First-principles data

Formula & Symmetry & Case & Method & Remark & Mean electron mass [m_e] \\
\hline
GeBi3SbTe7 & P3m1 & - & rev-vdW-DF2 & - & 0.12 \\
LiAg$_3$Al$_4$O$_8$ & No. 5 & - & PBEsol & - & 0.43 \\
Sr2AlNbO6 & P4/mmm & -0.75% uniaxial strain along [100] & r2SCAN & doubtful & 0.43 \\
MgIn$_2$HfO$_6$ & No. 164 & +2.25% strain along the [11$\bar{2}$0] axis, no transverse cell relaxation & r2SCAN+D3(BJ)-ATM & - & 0.33 \\